{"formula": "clean TiN(100)", "case": "trimethylindium adsorbed on a full inhibitor layer of butanethiol (bound by BuSH → C4H9S* + ½ H2; 5.6 per nm²), less one molecule per cell,, 1.78 nm² cell", "xc": "optB88-vdW//r²SCAN+rVV10", "remark": "not checked against measurements; its electronic state is in doubt; the reference layer relaxed to a lower form", "energy of molecular adsorption, with negative values meaning bound [eV]": -0.57}
{"formula": "NH2-terminated α-cristobalite SiO2(101) (4.9 NH2/nm²)", "case": "methoxo(methyl)bis(methylcyclopentadienyl)hafnium adsorbed, 1.63 nm² cell", "xc": "transition-state theory on HSE06-D3(BJ)//r²SCAN+rVV10", "remark": "not checked against measurements; the slab has a lower form; the surface is metastable, as it has a lower form", "Arrhenius activation energy E_a,des for desorption of the intact molecule, T = 250 °C [eV]": 0.92, "log10 of the molecular desorption rate constant in s⁻¹ at 150 °C": 7.5, "log10 of the molecular desorption rate constant in s⁻¹ at 250 °C": 9.7, "log10 of the molecular desorption rate constant in s⁻¹ at 350 °C": 11.1, "log10 of the molecular desorption rate constant in s⁻¹ at 450 °C": 12.1}
{"formula": "bare Ru(10-10)", "case": "reaction [C6H5N]H* + MoO2Cl2 → [C6H5N]MoOCl2(OH)* at a full inhibitor layer of aniline (bound by aniline → C6H6N* + ½ H2; 3.3 per nm²), 0.92 nm² cell", "xc": "r²SCAN+rVV10", "remark": "not checked against measurements; an unconfirmed saddle; its electronic state is in doubt; r2SCAN+rVV10's magnetism here may be an artefact", "TS energy relative to separated reactants [eV]": -0.13, "activation barrier from the adsorbed state [eV]": 0.99}
{"formula": "bare W(110)", "case": "(cyclopentadienyl)tris(dimethylamido)hafnium adsorbed on a full inhibitor layer of octylphosphonic acid (bound by OctPO3H2 → PC8H18O3* + ½ H2; 5.4 per nm²), 1.48 nm² cell", "xc": "optB88-vdW//r²SCAN+rVV10", "remark": "not checked against measurements", "energy of molecular adsorption, with negative values meaning bound [eV]": -0.91}
{"formula": "non-crystalline HfO2 with 6.7 surface OH groups per square nanometer", "case": "reaction O-H* + Si(nPr)Cl3 → O-Si(nPr)Cl2* + HCl (Si(nPr)Cl3 = trichloro(propyl)silane), 1.19 nm² cell", "xc": "rev-vdW-DF2//r²SCAN+rVV10", "remark": "not checked against measurements; one patch of a glass that a learned potential made; other bonds change too", "ΔE_r for forming the adsorbed products from the non-interacting reactants [eV]": -0.94, "energy of the separated products relative to the separated reactants [eV]": -0.69, "desorption energy of the gaseous by-product [eV]": 0.26}
{"formula": "bare Cu(100)", "case": "reaction MoCl5 → MoCl4* + Cl* at a full inhibitor layer of butanethiol (bound by BuSH → C4H9S* + ½ H2; 5.9 per nm²), less one molecule per cell,, 1.01 nm² cell, gas at 10 Pa", "xc": "transition-state theory on rev-vdW-DF2//r²SCAN+rVV10", "remark": "not checked against measurements; an inhibitor lifts off the surface, over an unknown barrier; from a constrained structure, not a true saddle; includes a rearrangement of the surface; the adsorbed precursor is ionized, so this holds only at about one per cell; the inhibitors move aside, over an unknown barrier; the product can fall back, so it assumes a further step that takes 1 s; the reference layer relaxed to a lower form; the top may be a constrained point on the way into the layer; with estimated vibrations", "log10 of the site-normalised net rate (s⁻¹) at 250 °C, parallel reactions not considered": -4.4, "log10 of the site-normalised net rate (s⁻¹) at 400 °C, parallel reactions not considered": -3.0, "log10 of the site-normalised net rate (s⁻¹) at 550 °C, parallel reactions not considered": -3.2}
{"formula": "native cobalt oxide, modelled as wurtzite CoO(0001) with 5.7 bridging OH/nm²", "case": "dicarbonyl(cyclopentadienyl)(ethyl)ruthenium adsorbed, 1.40 nm² cell", "xc": "HSE06-D3(BJ)//r²SCAN+rVV10", "remark": "not checked against measurements", "energy of molecular adsorption, with negative values meaning bound [eV]": -0.83}
{"formula": "uncovered cubic TaN(100) in a distorted form", "case": "reaction HfCpCl3 → Hf(C5H5)Cl2* + Cl* (HfCpCl3 = trichloro(cyclopentadienyl)hafnium), 1.54 nm² cell", "xc": "r²SCAN+rVV10", "remark": "a structure isn't fully relaxed; the ideal slab's distortion is peculiar to this cell", "Hf–Cl separation at the saddle point for the bond that breaks [Å]": 3.71, "lower bound on the magnitude of the imaginary vibrational frequency at the transition state [cm⁻¹]": 57}
{"formula": "hydroxylated (0001) face of hexagonal wurtzite ZnO with OH in bridging positions at 5.6 groups per nm²", "case": "reaction [C6H6N]* + Hf(NMe2)4 → NMe2* + [C6H6N]Hf(NMe2)3 (Hf(NMe2)4 = tetrakis(dimethylamido)hafnium) at a full inhibitor layer of aniline (bound by aniline + OH* → C6H6N* + H2O; 4.9 per nm²), less one molecule per cell,, 1.44 nm² cell, gas at 10 Pa", "xc": "transition-state theory on r²SCAN+rVV10", "remark": "not checked against measurements; a higher saddle may lie on the way; a surface atom is drawn up, over an unknown barrier; in the adsorbed product the ligand only bridges to the surface; no saddle was found; other bonds change too; the polar slab has an unscreened field; the products lie above the transition state; with estimated vibrations", "log10 of the site-normalised net rate (s⁻¹) at 150 °C, parallel reactions not considered": -34.9, "log10 of the site-normalised net rate (s⁻¹) at 250 °C, parallel reactions not considered": -27.7, "log10 of the site-normalised net rate (s⁻¹) at 350 °C, parallel reactions not considered": -22.9}
{"formula": "amorphous Al2O3 with 7.2 OH per nm²", "case": "reaction O-H* + Hf(OiPr)4 → O-Hf(OiPr)3* + iPrOH (Hf(OiPr)4 = tetraisopropoxohafnium), 2.22 nm² cell, gas at 10 Pa", "xc": "transition-state theory on r²SCAN+rVV10", "remark": "this method missed its lab check on sticking probabilities; a lower path may exist; one patch of a glass that a learned potential made; the slab has a lower form", "log10 of the rate constant of the reverse reaction in s⁻¹ at 250 °C": 8.4}
{"formula": "hydrogen-passivated Si0.5Ge0.5(100)-(2×1) surface with a single H on every dimer atom", "case": "reaction Si-H* + PH2(tBu) → Si-PH(tBu)* + H2 (PH2(tBu) = (tert-butyl)phosphine), 1.22 nm² cell", "xc": "HSE06-D3(BJ)//r²SCAN+rVV10", "remark": "r2SCAN+rVV10 missed its lab check on barriers; one random arrangement of the alloy", "activation barrier from the adsorbed state [eV]": 1.83, "TS energy relative to separated reactants [eV]": 1.34}